LDA gives wurtzite GaN with Yb on 8.33% of the cation sites (stress-free, one quasi-random Ga44Yb4N48 cell, uniform polarization reversal through the layered hexagonal structure) (remark: not checked against measurements) a transition-state energy for polarization switching, relative to the initial polar state of 407.7 meV per formula unit, an energy difference between the reversed and initial states at fixed dopant positions of 0.1 meV per formula unit and a c-axis spontaneous polarization, half the polarization change on switching of 130.7 μC/cm2.
LAK on r2SCAN geometries gives an O atom (bonded to 1 Ga and 3 Zn; 3.66 Å from the defect) at an O vacancy (charge +2; the missing O was bonded to 1 In, 1 Ga and 2 Zn; nearest metals Ga at 2.0 Å, Zn at 2.1 Å, Zn at 2.6 Å, In at 2.7 Å and Zn at 3.2 Å) in non-crystalline In–Ga–Zn oxide with [In]:[Ga]:[Zn] = 1:1:4 (remark: such values missed their lab check; a learned potential made the glass; includes a lasting rearrangement of the glass) an electric quadrupole coupling constant C_Q of the O-17 nucleus of 2.00 MHz.
optB88-vdW//rev-vdW-DF2 predicts that the splitting of surface-bound Si3H8 into adsorbed SiH3SiH2SiH2 and one hydrogen adatom on the silicon-terminated (112) face of tetragonal MoSi2 precovered with 12.1 oxygen atoms per square nanometer (slab cell with a surface area of 1.24 nm²) (remark: not checked against measurements; the surface itself rearranges; the layer has a lower arrangement that the search missed; may include a further rebuilding of the surface) has a reaction energy E_rxn, non-interacting separate adsorbates of -0.12 eV.
harmonic transition-state theory on rev-vdW-DF2 gives the bond scission of adsorbed MoO2I2 that gives MoOI2* and O* on molybdenum (110) (remark: this method missed its lab check on barriers; it probably has a faster way to split) a log10 of the rate constant of the forward reaction in s⁻¹ at 200 °C of 8.5, a log10 of the rate constant of the forward reaction in s⁻¹ at 300 °C of 9.2, a log10 of the rate constant of the forward reaction in s⁻¹ at 400 °C of 9.8, a log10 k_b (s⁻¹ per site, unit coverages) at 300 °C of 6.5 and a log10 of the reactive uptake coefficient per gas-surface collision at T = 300 °C of 0.0.
HSE06-D3//r2SCAN+rVV10 gives AlMe2Cl adsorbed on hydroxylated anatase TiO2(001), with 4.7 terminal OH per nm² (coverage 0.78 per nm², intact) (remark: not checked against measurements; the real surface's reconstruction is left out; at best metastable, as a reacted form is lower in r2SCAN+rVV10) an E_ad with ½ E([AlMe2Cl]2) as the gas-phase reference of -1.08 eV.
PBE0-D3(BJ) predicts that gaseous CoCl2(py) (py: pyridine) has a broken-symmetry (BS) doublet energy referenced to the quartet of 81.3 kJ mol⁻¹.
TASK on r2SCAN geometries gives C-doped GaAs (F-43m, 8.1×10²⁰ cm⁻³, 3.7% of As sites substituted) (non-SOC calculation, ordered array of neutral impurities, host at its undoped r2SCAN lattice constants) (remark: the same calculation in HSE06 missed its lab check) a calculated energy gap change due to doping, between the band edges of host character of -0.305 eV.
transition-state theory on rev-vdW-DF2//r2SCAN+rVV10 predicts that MoO2Cl2 adsorbed on a full inhibitor layer of aniline (bound by aniline + OH* → C6H6N* + H2O; 4.3 per nm²) on amorphous InGaZnO4 with 6.9 OH per nm² (1.16 nm² cell, gas at 10 Pa) (remark: not checked against measurements; one patch of a glass that a learned potential made; the slab has a lower form; with estimated vibrations) has a common logarithm of the fraction of sites occupied by the intact molecule at equilibrium at 400 °C, disregarding reactions of -9.6.
B3LYP-D4/C-PCM gives the first transition state in the aqueous oxidation of the Si-Si bond of SiH3-SiH3 (a cluster model of silicon) by H2O2 with NH3 (3 further explicit waters, etchant at 1 mol/L, its parts already together, multistep oxidation; at this point: Si-O forms) an internuclear distance of the scissile Si–Si bond to the leaving group of 2.352 Å, a magnitude of the imaginary frequency ν‡ of 74 1/cm, a Si-O distance (forming bond) of 2.142 Å and an attack angle relative to the bond to the leaving group of 86 degrees.
PBEsol + Boltzmann transport predicts that PtAl2(110) (CaF2 structure) with 1 O_ads per cell (in-plane cell area 148 Å²) (remark: the same calculation in r2SCAN missed its lab check on pure metals) has a 1 - p (0 for a specular surface) of 0.526, a ⟨Δρ·d⟩ per surface, average over current directions, thick film of 7.63 μΩ cm nm, a resistivity size-effect coefficient per surface, Δρ × t, thick-film limit, transport along [1-10] of 6.99 μΩ cm nm, a resistivity size-effect coefficient per surface, Δρ × t, thick-film limit, transport along [001] of 8.27 μΩ cm nm, a non-specular (diffuse) scattering cross section per defect of 24.9 Å² and a rise in ρd above the clean-surface value, normalised to one defect per nm² of 3.62 μΩ cm nm.
r2SCAN on r2SCAN+rVV10 geometries gives a free-standing (001) slab of polar orthorhombic (Pca21) ZrO2 with 6 cation layers (polar axis along c, under +1.5% biaxial strain, clean surfaces labeled by the as-cut polarization) (remark: not checked against measurements; the film left that phase as it relaxed, and what it became depends on the search) a slab excess energy over the equally strained bulk, divided by the combined area of both faces of 1.530 J/m², an energy with respect to strain-free monoclinic bulk (P21/c) of 501.4 meV per cation and an E_vac at the face with positive polarisation charge referenced to E_vac at the face with negative polarisation charge of -0.01 eV.
r2SCAN+rVV10 predicts that the reaction GeCl4(g) → GeCl3* + Cl* (dissociative adsorption) at the two atoms of one dimer (bare Ge and bare Ge) on otherwise H-passivated Si(001)-2×1 surface (in-plane supercell area 2.36 nm²) has a product-state bond length of the newly formed Ge–Ge bond of 2.43 Å and a bond distance of the new Cl-Ge bond in the product state of 2.18 Å.
HSE06 ΔSCF on r2SCAN+rVV10 geometries predicts that a C atom (in C10H31N5Ta; bonded to 3 H and N; one of 10 alike) of reacted Ta(NMe2)5 (turned into C10H31N5Ta (with H from the slab, on O)) on amorphous SiO2 with a surface OH density of 4.1 nm⁻² (at a coverage of 0.69/nm²) (remark: its lab check passed, but had no case like this; one small patch, and a learned potential made the glass; the surface is metastable, as it has a lower form; other products may be lower) has a binding energy E_b of the carbon 1s level with respect to the vacuum level of the surface without adsorbates (calibrated to one measured line) of 290.66 eV.
HSE06 on r2SCAN geometries gives the (110) APB in carborundum (SiC) (space group F-43m, no. 216) (after in-plane rigid-body translation from the ideal structure, hole concentration 10×10²⁰ cm⁻³) (remark: not checked against measurements; the cell has little or no gap) a fault energy per unit area of 1861 mJ/m².
r2SCAN+rVV10 gives GaN (wurtzite), Sc content 25% of all cation sites, Sc in alternate (0001) layers only (σ = 0, Ga36Sc12N48 supercell) a volume per cation of 24.06 Å³, a unit-cell c/a ratio of 1.599 and a mean wurtzite u value of 0.3818.
HSE06 ΔSCF on r2SCAN+rVV10 geometries gives an N atom (bonded to 2 N, and to Al of the surface) of intact adsorbed benzotriazole on bare α-Al2O3(0001) (coverage 0.73 per nm²) (remark: not checked against measurements) a core-level N 1s binding-energy shift (relative to N bonded to 2 N in gaseous benzotriazole) of 0.13 eV.
r2SCAN predicts that an isolated 0.41 nm thick (100) slab of elemental silver (Ag) (space group Fm-3m, no. 225) (2 monolayers) has a relaxed d_1,2 (top layer = 1) of 1.982 Å.
a collision-limit estimate on ωB97M(2)//PBE0-D3(BJ) predicts that the gas-phase reaction [Zn(NiPr2)2]2 → 2 Zn(NiPr2)2 (remark: not checked against measurements) has a log10 of an upper bound on the high-pressure rate constant in s⁻¹ at 200 °C of 12.8.
RPBE//rev-vdW-DF2 gives the reaction cyclo[CCHCHCHCH]* → cyclo[CCHCCHCH]* + H* on N-terminated ε-TaN(10-11) an E_a from the adsorbed reactant of 1.89 eV.
PBEsol + Landauer transport predicts that Al substituting for Ru at the asymmetric 35.4° grain boundary (1 -4 1)/(-11 -4 5) (Σ27) in CsCl-type RuAl (lowest arrangement found, 1.77 antisite atoms per nm²) (remark: the same calculation in r2SCAN missed its lab check on pure metals' clean boundaries; includes any change in the boundary's own structure) has a change in specific resistance relative to the clean grain boundary of -0.047 fΩ m².
RPBE + defect scattering theory gives off-center F on the Al site in titanium trialuminide (Al3Ti) (space group I4/mmm, no. 139) (Al 4d site, D0_22 structure) (remark: not checked against measurements) an orientationally averaged specific residual resistivity (dilute limit) of 24.1 μΩ cm per at.%.
LAK on r2SCAN geometries predicts that a Zn atom (neighbours O at 1.89, 1.97 and 2.02 Å; nearest metal Ga at 2.78 Å; 1.72 Å from the defect) at an O vacancy (charge +1; the missing O was bonded to 1 Ga and 2 Zn; nearest metals Zn at 1.7 Å, Ga at 1.9 Å, Zn at 2.1 Å, Ga at 3.1 Å and Ga at 3.4 Å) in amorphous Ga-Zn mixed oxide with a molar Ga-to-Zn ratio of 1:1 (remark: not checked against measurements; a learned potential made the glass; the isotropic part lacks core polarization; this form is never the stable one in HSE06) has a ⁶⁷Zn isotropic hyperfine parameter A_iso of 140 MHz, a ⁶⁷Zn hyperfine coupling A_xx (smallest-magnitude principal value) of 126 MHz, a ⁶⁷Zn HFC tensor principal value of intermediate magnitude of 130 MHz and a largest-magnitude principal component of the zinc-67 hyperfine interaction of 163 MHz.
ωB97M-V//ωB97X-D3(BJ) gives the gas-phase dissociative ionization e⁻ + MoCl5(NHMe2) → MoCl5⁺ + HNMe2 + 2 e⁻ (remark: not checked against measurements; far from the other functionals) a thermochemical threshold E_th(0 K) of 10.65 eV.
optB88-vdW//rev-vdW-DF2 predicts that the reaction CH3N(C)CH3* → CH3N(C)CH2* + H* on Al/Co-terminated CoAl(110) (remark: the same calculation in rev-vdW-DF2 missed its lab check) has an E_a from the adsorbed reactant of 1.49 eV.